{"formula": "bare amorphous HfO2", "case": "etch step *OH + *OH → *O + H2O(g) (H2O forming from OH and a neighbouring OH; once the site has reacted with 2 HCl), 1.19 nm² cell", "xc": "transition-state theory on HSE06-D3(BJ)//r2SCAN+rVV10", "remark": "not checked against measurements; one patch of a glass that a learned potential made; the initial surface may have a lower form; the products lie above the transition state", "log10 of the rate constant for crossing the barrier (in s⁻¹) at 25 °C": -7.0, "log10 of the rate constant for crossing the barrier (in s⁻¹) at 250 °C": 1.6, "log10 of the rate constant for crossing the barrier (in s⁻¹) at 600 °C": 6.2}
{"formula": "bond scission in CH2* yielding CH* + H* on Si-terminated TiSi(210) (axes chosen so that b < c < a)", "xc": "r2SCAN+rVV10//rev-vdW-DF2", "remark": "the same calculation in rev-vdW-DF2 missed its lab check", "activation energy (Ea) relative to the adsorbed reactant state [eV]": 1.03}
{"formula": "LuPb3", "sg": "Pm-3m", "case": "r2SCAN structure", "xc": "PBEsol + Boltzmann transport with a constant mean free path", "remark": "the same calculation in r2SCAN missed its lab check", "low-field ordinary Hall constant at 295 K (positive if hole-like) [×10⁻¹⁰ m³/C]": 3.09}
{"formula": "4H-SiC(0001), with one H on each top Si atom, after adsorbing 4.1 HF per nm²", "case": "0.98 nm² cell", "xc": "r2SCAN+rVV10", "remark": "a rebuilt layer, which a real surface needn't reach; on the hexagonally stacked one of this polytype's two terraces", "number of severed backbonds in the slab cell": 4}
{"formula": "(101)-oriented alpha-cristobalite SiO2 with 4.9 Q3 Si-OH surface sites per nm²", "case": "band of the O-H stretch of weakly hydrogen-bonded OH bonded to Si (one mode per cell) at the reacting site before the step O-H* + InMe3 → O-InMe2* + CH4, 1.6 nm² cell", "xc": "r2SCAN+rVV10", "remark": "such values missed their lab check in r2SCAN+rVV10; rough for a hydrogen-bonded group", "fundamental frequency in the Morse oscillator model [cm^-1]": 3500}
{"formula": "YNiP", "sg": "P6_3/mmc, No. 194", "case": "r2SCAN structure", "xc": "LAK + Boltzmann transport with a constant mean free path", "remark": "the same calculation in r2SCAN missed its lab check", "ordinary Hall coefficient for B ∥ a and ωcτ ≪ 1 at 295 K (RH < 0 for electrons) [×10⁻¹⁰ m³/C]": -2.88, "RH (ordinary, B → 0, B ∥ c, T = 295 K, negative if electron-like) [×10⁻¹⁰ m³/C]": 6.97, "directionally averaged low-field Hall coefficient R0 at T = 295 K [×10⁻¹⁰ m³/C]": 0.405}
{"formula": "defect-pyrochlore-type BaSnO3", "case": "stress-free, space group Fd-3m", "xc": "r2SCAN+rVV10", "remark": "not checked against measurements; the defect-pyrochlore cell's phonons weren't tested", "average distance from Ba to its bonded neighbors [angstrom]": 2.672, "effective coordination number of Ba": 6, "average distance from Sn to its bonded neighbors [angstrom]": 2.082, "effective coordination number of Sn": 6}
{"formula": "orthorhombic (Pca2_1) ZrO2(111) ferroelectric capacitor with N-terminated WN(0001) electrodes at zero bias", "case": "6 cation planes thick, NiAs-type WN strained to fit the film, abrupt single-domain model, polarization counted from cubic fluorite", "xc": "r2SCAN+rVV10", "remark": "the same calculation in HSE06 missed its lab check; an electrode reconstructed", "conduction-band offset from the electrode Fermi level (P away from the interface) [eV]": 3.65, "electron injection barrier at the electrode to which the polarization points [eV]": 2.74, "Schottky barrier for holes ΦBp (P away from the contact) [eV]": 0.64, "hole barrier height for polarization directed toward the interface [eV]": 1.56}